Calculated properties

[RPA@PBEsol] NiPtH6 (R-3, rhombohedral) (remark: doubtful: it includes the strain energy of another functional's geometry): heat of formation = 0.26 eV per atom
[PBEsol] InGeO3 (P-31m, trigonal): heat of formation = -1.57 eV per atom
[PBEsol] Co2Fe (C2/c, monoclinic), uniaxially strained by +2.4% along [010]: frequency of the lowest Γ-point optical mode (negative values denote imaginary frequencies) = 82.10 cm⁻¹
[PBEsol] MgSn3S2Se2 (R3m, rhombohedral) (remark: without LO-TO splitting): highest phonon wavenumber at q = 0 (without LO–TO splitting) = 252 cm⁻¹
[LDA] SnCd3SSe3 (R3m, rhombohedral), keeping the SnGe3SSe3 lattice: theoretical bandgap = 0.00 eV
[HSE06] ordered BaTe0.75S0.25 (Pm-3m, cubic) (remark: doubtful: it includes the strain energy of another functional's geometry): mixing energy relative to BaTe and BaS in the Fm-3m structure = 62.35 meV per atom
[r²SCAN+D3(BJ)] Zn2SnGeAs4 (I-4, tetragonal) (remark: doubtful: it includes the strain energy of another functional's geometry): heat of formation = -0.23 eV per atom
[r2SCAN] FeAsSiO (P4mm) (remark: not the ground state): volumetric mass density = 4.206 g/cm3, average nearest-neighbor distance ⟨dNN⟩ = 2.256 Å, a-axis lattice constant = 4.105 Å, c = 8.192 Å, mean distance d_avg of the 4 nearest atoms from the Fe site = 2.060 Å